Calculated properties

At the WC level, Co$_3$Ni$_4$ (R3) (shear strain of +1.5% between the [1$\bar{1}$00] and [0001] directions) shows a magnetization M of 1.06 Bohr magnetons per atom. At the HSE12s level, CuGa$_2$PSe$_2$ (I$\bar{4}$m2) shows a theoretical electronic band gap of 1.51 eV. According to r²SCAN, Ca$_3$V$_2$O$_8$ (C2/m) (-2.25% axial strain along [010] at fixed cross-section) has a total energy per atom referenced to zero strain of 3.664 meV per atom and a uniaxial stress σ (positive in tension) of -3.629 GPa. When MgTiO3 (R-3) is measured, the density is 3.85 g/cm³. According to r²SCAN, orthorhombic perovskite MgTiO$_3$ has a theoretical density of 4.056 g/cm^3, an average nearest-neighbor distance of 1.971 Å, a lattice constant a of 5.272 Å, a cell parameter along the b axis of 7.407 Å, a c-axis length of 5.040 Å and an average distance from the Ti site to its 6 nearest neighbors of 1.959 Å. According to HISS, U$_2$O$_2$Te (I4/mmm) has a magnetization M of 1.19 Bohr magnetons per atom. According to PET-OMat-S (machine-learned potential), Nb$_6$NiPt (Pm$\bar{3}$) has a heat of formation of -0.25 eV per atom. At the GGA-PBEsol level, GaSe$_2$ (P1) (uniaxially strained by +0.8% along [100]) shows an average electron effective mass of 0.15 m_0. At the r²SCAN level, Sr$_2$CoPO$_6$ (Fm$\bar{3}$m) shows a V/N of 10.6 A^3/atom. According to r²SCAN, PtPd$_3$Fe$_4$ (I4/mmm) (alternating spin-up and spin-down (100) planes) has a N(E) within ~0.4 eV of E$_F$ of 0.999 states/eV per atom and a largest single-site spin moment (m$_{max}$) of 2.978 μ_B. At the BEEF-vdW level, PbCaFeN$_2$ (C2/m) shows a N(E) within ~0.2 eV of E$_F$ of 0.392 states/eV per atom, a spin polarization P close to the Fermi level of 25.69 % and a largest single-site spin moment (m$_{max}$) of 1.505 μ_B. According to GGA-PBEsol, SnPd4In (Cmmm) (remark: without LO-TO splitting) has a highest Γ-point phonon frequency of 197 cm⁻¹. According to rMS-RPBEl, Na2SrSnSe4 (I-42m) has an average electron effective mass of 0.31 m_0.